amorphous indium gallium zinc oxide with an atomic ratio of In:Ga:Zn = 2:1:3, O atom (bonded to 1 In, 1 Ga and 2 Zn; 3.49 Å from the defect) at interstitial H (charge -1; as H on metal; nearest metals Zn at 1.6 Å, Zn at 1.7 Å, Zn at 2.8 Å, Zn at 2.8 Å and Ga at 3.0 Å) by HSE06 on r²SCAN geometries (remark: such values missed their lab check; a learned potential made the glass; usually not the lowest form at this charge) → C_Q (e²qQ/h) of ¹⁷O 3.50 MHz
the aqueous cleavage of the Al-O bond of Al(OH)2(H2O)-OSi(OH)3 (a cluster model of a silicate of Al) by HBr, 3 further explicit waters, etchant at 1 mol/L, its parts already together, a path on which the metal first binds the new group by PBE0-D3(BJ)/SMD//B3LYP-D4 (remark: this method missed its lab check; includes the metal's uptake of water; the metal may hold too few waters; forms with a further bridge, which can be much lower, were left out) → Gibbs free energy of the reactant complex relative to the separated reactants at 25 °C -27.7 kJ mol⁻¹
aqueous-phase silicon–nitrogen bond hydrolysis assisted by H₃PO₄ in silicon nitride modeled as the Si(NH₂)₂F-NHSiH₃ cluster, extra explicit waters: 3, etchant: 1 M, mechanism: associative, path: alternative to the lowest found by PBE0-D3(BJ)/SMD//B3LYP-D4 (remark: this method missed its lab check; ωB97M-V's Si-N barriers are far below those from measured etch rates) → Δ‡G at 25 °C (greatest increase from the reactants or any preceding local minimum) 65.3 kJ mol⁻¹
single Pt adatom at a type-A step edge (square microfacet) of Pd(111) by transition-state theory on r²SCAN+rVV10 with PBEsol's prefactor (remark: this method missed its lab check on barriers; the adatom is metastable, as it's lower once it enters or rearranges the surface; the slab's magnetism may be an artefact) → intralayer hop rate per path on the terrace, 25 °C 4.4e+09 s⁻¹, intralayer hop rate per path on the terrace, 100 °C 1.5e+10 s⁻¹, intralayer hop rate per path on the terrace, 250 °C 5.8e+10 s⁻¹
HfS₂ (P-3m1) with 1.04% of the S sites occupied by Br (3.1×10²⁰ cm⁻³), layered bulk crystal, periodic neutral dopants, pristine r2SCAN+rVV10 cell, no SOC by TASK on r²SCAN+rVV10 geometries (remark: not checked against measurements) → ΔEV on doping (host-core aligned) -0.025 eV, valence-band-edge spectral weight after doping 98 %, Br contribution to the valence band maximum 0.4 %, CBM shift upon doping, with host-core alignment -0.035 eV, conduction-band-edge spectral weight after doping 81 %, Br contribution to the conduction band minimum 0.1 %
4H-carborundum, defect pair of phosphorus incorporated on the carbon sublattice and vanadium incorporated on the silicon sublattice, 4H polytype, charge 0, C3v symmetry, atom: the defect's P, with 3 Si and 1 V as neighbours by RPBE at r²SCAN's lattice → ωE (stiffest axis, all other atoms clamped) 447 cm^-1
clean AlAs(110), reaction Sb2(g) → Sb2* (adsorption of a growth species), 1.36 nm² cell by r²SCAN+rVV10 (remark: not checked against measurements) → adsorption energy, E_ads < 0 for a bound state -1.98 eV
interstitial H near the interface of SiO2 on Si0.75Ge0.25(110) strained to Si, 1.3 Å into the amorphous SiO2 from interface 1, bonded to 1 O at charge +1, bonded to 1 Si at charge -1 by HSE06 (remark: one site in one model; its rebonding leaves an atom further out short of a bond; this method missed its lab check) → isotropic 73Ge hyperfine splitting constant of the atom bearing the most spin density, in the 0 charge state -110.8 MHz
gaseous FeI2(CO)3, name: tricarbonyldiiodoiron by binary-encounter-Bethe (BEB) theory on G0W0 levels//ωB97X-D3(BJ) (remark: not checked against measurements; a ground state's spin is unsure) → total ionization cross section at an incident electron energy of 70 eV 22.5 Å², total ionization cross section at an incident electron energy of 100 eV 22.0 Å², total ionization cross section at an incident electron energy of 200 eV 17.9 Å², total ionization cross section at an incident electron energy of 500 eV 10.8 Å², total ionization cross section at an incident electron energy of 1000 eV 6.67 Å²
Si(100)-(2×1):Cl with one Cl per dimer atom, etch step (*Si)2(*SiCl)SiCl + ClF(g) → (*Si)2SiClF + *SiCl2 (ClF breaking the Si-Si dimer bond), 1.18 nm² slab model by r²SCAN+rVV10 (remark: its k-points omit Γ, so the gap may be too wide) → highest occupied level of the slab relative to the vacuum level before reaction -6.21 eV, lowest unoccupied orbital energy of the initial slab on the absolute vacuum scale -4.71 eV
amorphous In-Ga-Zn oxide (In:Ga:Zn = 2:1:1), O atom (bonded to 1 In, 1 Ga and 1 Zn; to 2 In, 1 Ga and 1 Zn without the defect; 3.42 Å from the defect) at an O vacancy with one H 3.7 Å away (charge -1; as H on metal; the missing O was bonded to 1 In, 1 Ga and 1 Zn; the metals nearest to the vacant site are In at 2.2 Å, In at 2.6 Å, Ga at 3.3 Å, Zn at 3.6 Å and Ga at 3.8 Å) by r2SCAN (remark: not checked against measurements; a learned potential made the glass; it may ionize in a larger cell; metals trap two of the electrons, and in HSE06 such forms are almost never as stable as charge +1; includes a lasting rearrangement of the glass; without the cell's charged background, about 0.2 eV higher per unit of positive charge; with the core hole its sign may differ) → initial-state O 1s core-level binding energy shift relative to the O average in the defect-free film -0.77 eV, change in the atom's initial-state O 1s binding energy on introducing the defect -0.54 eV
interstitial Ru in amorphous Sc₂O₃, averaged over cells with only the lowest-energy site of each counted by PBEsol on r²SCAN geometries (remark: not checked against measurements; a learned potential made the glass) → (3+/4+) level relative to the valence band maximum 1.12 eV, (2+/3+) level relative to the valence band maximum 1.61 eV, (+/2+) level relative to the valence band maximum 1.93 eV, (0/+) level relative to the valence band maximum 2.40 eV, (-/0) level relative to the valence band maximum 3.33 eV
aluminium antimonide (AlSb) (space group F-43m), iodine incorporated on the antimony sublattice (I_{Sb}) by DD-RSH-CAM (remark: spin-orbit coupling matters here, and is left out; a charge may not be stable) → (2-/0) level relative to the valence band maximum 1.76 eV, (2-/0) level's depth below the conduction band minimum 0.03 eV
surface-hydroxylated m-ZrO₂(-111) (4.5 OH_br/nm²), surface Zr atom (bonded to 7 O, and to O of the adsorbate; 1.2 Å below the adsorbate-free surface's top heavy atom) beside intact adsorbed dicobalt hexacarbonyl tert-butylacetylene, adsorbed at a surface density of 0.75 × 10¹⁴ per cm² by r²SCAN on r²SCAN+rVV10 geometries (remark: at best metastable, as a reacted form is lower; less sure, as electrons probably drifted into a level that the hole pulls down) → Bader atomic charge q(Zr) in the core-hole final state, hole charge counted 2.73 e
gaseous SeMe(SH), name: methyl(sulfanyl)selenium by G0W0@ωB97X-D3(BJ)//ωB97X-D3(BJ) → negative of the energy of occupied level 1 relative to vacuum, counted from the highest, degenerate levels grouped 8.9 eV, negative of the energy of occupied level 2 relative to vacuum, counted from the highest, degenerate levels grouped 9.7 eV, negative of the energy of occupied level 3 relative to vacuum, counted from the highest, degenerate levels grouped 11.6 eV, negative of the energy of occupied level 4 relative to vacuum, counted from the highest, degenerate levels grouped 12.7 eV, negative of the energy of occupied level 5 relative to vacuum, counted from the highest, degenerate levels grouped 14.2 eV, negative of the energy of occupied level 6 relative to vacuum, counted from the highest, degenerate levels grouped 15.2 eV
reaction H2O* + O* → 2 OH* on Al/Rh-terminated RhAl(110) precovered with 6.9 Al(CH3) per nm², lateral cell area: 1.01 nm² by r²SCAN+rVV10//rev-vdW-DF2 (remark: not checked against measurements; an adsorbed state may be short-lived; the surface itself rearranges; the layer rearranges into a higher form than its reference, and a lower one may exist) → reaction energy for separately adsorbed reactants and products -0.39 eV
beta-Ga2O3 (space group C2/m), Zr on Ga's site next to a vacancy of Ga, in its lowest form at each charge by HSE06 (remark: the supercell may bias an open shell's anisotropy; not checked against measurements) → slope of the defect formation energy versus biaxial strain in the (001) plane (tensile positive) for charge state 0 -27 meV/%, dE_f/dε (uniaxial stress ∥ [100], tensile ε > 0, q = 0) -27 meV/%
α-cristobalite SiO₂(101) slab with 4.9 single Si–OH groups per square nanometer of surface, reaction O-H* + O-AlMe2* → (O)2AlMe* + CH4 (later ligand exchange; following O-H* + AlMe3 → O-AlMe2* + CH4; the grafted Al is bonded to one O and one OH of the surface), lateral cell size 1.63 nm² by HSE06-D3(BJ)//r²SCAN+rVV10 → slab ε_LUMO referenced to the vacuum level (after the step, any evolved gas removed) -1.35 eV
reaction Ni(tmeda)Cl2* → Ni(tmeda)Cl* + Cl* on Al/Ni-terminated NiAl(110) precovered with 7.3 CH3 per nm², 1.64 nm² cell, tmeda: tetramethylethylenediamine by harmonic transition-state theory on optB88-vdW//rev-vdW-DF2 (remark: the same calculation in rev-vdW-DF2 missed its lab check on clean surfaces' barriers; only an estimate, as no saddle converged; may be too fast, as any rise to the separated fragments isn't counted) → log10 of the forward rate constant in s⁻¹ at 200 °C 5.7, log10 of the forward rate constant in s⁻¹ at 300 °C 6.9, log10 of the forward rate constant in s⁻¹ at 400 °C 7.8
amorphous Si4O5N2, reaction Si-O + HCl → Si-Cl + H-O of one molecule with one Si-O bond, at one 1.61 Å bond picked as typical, with the attacked Si bonded to 2 O and 2 N, and the leaving O to 2 Si at an angle of 167° to the bond by PBE0-D3(BJ) on r²SCAN+rVV10 geometries (remark: the same calculation in r2SCAN+rVV10 missed its lab check on reaction energies; a learned potential made the glass) → ΔE_rxn (vs. free molecule + empty glass, negative = favourable) 1.10 eV
single adsorbed aluminum atom on (110)-oriented tungsten strained 1.5% in biaxial tension by transition-state theory on PBEsol with r²SCAN+rVV10's prefactor (remark: not checked against measurements) → per-path rate constant for hopping in the lowest-barrier direction at 25 °C 1300 s⁻¹, per-path rate constant for hopping in the lowest-barrier direction at 100 °C 110000 s⁻¹, per-path rate constant for hopping in the lowest-barrier direction at 250 °C 1.7e+07 s⁻¹, per-path rate constant for hopping in the lowest-barrier direction at 400 °C 2.8e+08 s⁻¹
NiSi2 (space group Fm-3m), interstitial N, most stable site, N next to 2 Si and 1 Ni by r2SCAN (remark: rough, from a coarse k-mesh) → defect relaxation volume 12.1 Å³
Rh (space group Fm-3m), cleavage through a sheet of Cd on Rh sites in the (111) plane, 4.0 Cd per nm² or 1 per 4 primitive cells of the plane, neutral cell, cut between atomic planes 2.19 Å apart by PBEsol on rescaled r²SCAN geometries (remark: not checked against measurements; may be of another magnetic state) → relaxed W_sep (total for the two surfaces) 4.09 J m⁻²
tantalum(III) nitride (TaN) (space group P-6m2), freestanding 3.05 nm thick membrane with (10-10) surface orientation, made, 24-atomic-layer slab, asymmetrically terminated, topmost layer Ta by r2SCAN (remark: not checked against measurements) → energy per atom relative to the bulk crystal at 0 K 0.134 eV/atom, (E − E_bulk)/A at 0 K (A the nominal surface area) 3.05 J m⁻²